Computed values

Formula  Space group  Case  Functional  Remark  Result
orthorhombic Ti<sub>2</sub>SiGe<sub>3</sub>  #20  -  PBEsol  -  electronic DOS in a window of about ±0.4 eV centered on the Fermi energy 0.354 states/eV per atom; energy per atom referenced to the C2 atomic arrangement -5.131 meV per atom
NbW2MoTe8  P3m1  at 4 GPa  LDA  -  electronic DOS in a window of about ±0.4 eV centered on the Fermi energy 0.269 states/eV per atom
CaPbPt6O8  Pm-3  -  PW91  -  electronic DOS in a window of about ±0.4 eV centered on the Fermi energy 0.234 states/eV per atom
TaSiCSn  Cm  at 0.5 GPa  PBEsol  -  electronic DOS in a window of about ±0.4 eV centered on the Fermi energy 0.360 states/eV per atom
orthorhombic Cr<sub>2</sub>PBr<sub>2</sub>I  #25  alternating spin-up and spin-down (110) planes  LDA  -  electronic DOS in a window of about ±0.4 eV centered on the Fermi energy 0.597 states/eV per atom; largest local magnetic moment (spin contribution) 2.790 μB
hexagonal tungsten molybdenum rhenium sulfide W<sub>2</sub>MoReS<sub>8</sub>  #187  +3% [1-100]/[0001] shear strain  vdW-DF-C09  -  electronic DOS in a window of about ±0.4 eV centered on the Fermi energy 0.252 states/eV per atom
trigonal AgPd<sub>6</sub>AuSn<sub>4</sub> intermetallic  #164  under an applied pressure of 6 GPa  PBEsol  doubtful  electronic DOS in a window of about ±0.4 eV centered on the Fermi energy 0.358 states/eV per atom
trigonal zirconium tantalum carbide ZrTa<sub>5</sub>C<sub>6</sub>  #164  -1% (0001) biaxial strain  PBEsol  -  electronic DOS in a window of about ±0.4 eV centered on the Fermi energy 0.298 states/eV per atom
orthorhombic barium lanthanum silicide Ba<sub>3</sub>LaSi<sub>8</sub>  #65  -  PBEsol+SOC  -  electronic DOS in a window of about ±0.4 eV centered on the Fermi energy 0.531 states/eV per atom
HfTiV2O8  Cmm2  -1% biaxial strain in the (010) plane  PBEsol  -  electronic DOS in a window of about ±0.4 eV centered on the Fermi energy 0.365 states/eV per atom; electron spin polarization in an energy window around E<sub>F</sub> 87.91 %; largest local magnetic moment (spin contribution) 0.987 μB; E<sub>strain</sub> 4.443 meV per atom; mean in-plane stress (negative in compression) -6.496 GPa
orthorhombic B<sub>6</sub>N<sub>5</sub>Sb  #38  -  r2SCAN+D3(BJ)  -  electronic DOS in a window of about ±0.4 eV centered on the Fermi energy 0.130 states/eV per atom
monoclinic tantalum niobium nitride TaNbN<sub>2</sub>  #6  +2% [100] uniaxial strain, lateral dimensions fixed  rev-vdW-DF2  -  electronic DOS in a window of about ±0.4 eV centered on the Fermi energy 0.139 states/eV per atom
orthorhombic lead zirconium ruthenium oxide Pb<sub>3</sub>ZrRu<sub>2</sub>O<sub>9</sub>  #65  -  PBEsol  -  electronic DOS in a window of about ±0.4 eV centered on the Fermi energy 0.389 states/eV per atom; electron spin polarization in an energy window around E<sub>F</sub> -23.51 %; largest local magnetic moment (spin contribution) 1.210 μB
monoclinic titanium chromium nitride Ti<sub>2</sub>CrN<sub>3</sub>  #12  +3% [010]/[001] shear strain  PBEsol  -  electronic DOS in a window of about ±0.4 eV centered on the Fermi energy 0.461 states/eV per atom; electron spin polarization in an energy window around E<sub>F</sub> -7.43 %; largest local magnetic moment (spin contribution) 1.495 μB; E<sub>strain</sub> 4.637 meV per atom; τ<sub>shear</sub> 5.469 GPa
BaLaAg10  Pmmm  -  AM05  -  electronic DOS in a window of about ±0.4 eV centered on the Fermi energy 0.471 states/eV per atom
orthorhombic tantalum germanide TaGe  #65  -  r2SCAN  -  electronic DOS in a window of about ±0.4 eV centered on the Fermi energy 0.776 states/eV per atom
monoclinic lithium silver fluoride Li<sub>2</sub>Ag<sub>3</sub>F<sub>6</sub>  #12  -  PBEsol  doubtful: the average over energy may be far from the value at the Fermi level itself, and can even change the other way  electronic DOS in a window of about ±0.4 eV centered on the Fermi energy 0.455 states/eV per atom
Sn3SeTe2  C2/m  on the lattice of Ge3SeTe2  r2SCAN  -  electronic DOS in a window of about ±0.4 eV centered on the Fermi energy 0.156 states/eV per atom
trigonal titanium tantalum niobium nitride TiTa<sub>2</sub>Nb<sub>3</sub>N<sub>6</sub>  #156  -  PBEsol  -  electronic DOS in a window of about ±0.4 eV centered on the Fermi energy 0.301 states/eV per atom
In3Al3N2As4  P3m1  on the lattice of In3Al3N2P4  PBEsol  -  electronic DOS in a window of about ±0.4 eV centered on the Fermi energy 0.110 states/eV per atom
hexagonal Ni<sub>6</sub>ZrGe<sub>3</sub>Si<sub>3</sub>  #187  -  PBEsol  -  electronic DOS in a window of about ±0.4 eV centered on the Fermi energy 0.578 states/eV per atom
monoclinic tantalum niobium tungsten selenide TaNbW<sub>2</sub>Se<sub>8</sub>  #6  -  PBE  -  electronic DOS in a window of about ±0.4 eV centered on the Fermi energy 0.595 states/eV per atom
monoclinic Ga<sub>2</sub>Sc<sub>8</sub>BiYN<sub>12</sub>  #12  -  r2SCAN  -  electronic DOS in a window of about ±0.4 eV centered on the Fermi energy 0.106 states/eV per atom
monoclinic niobium titanium oxide NbTi<sub>3</sub>O<sub>8</sub>  #10  -  WC  doubtful  electronic DOS in a window of about ±0.4 eV centered on the Fermi energy 0.336 states/eV per atom